Computed values

[vdW-DF2] hexagonal HgZnS2 (P63mc): B0 = 49 GPa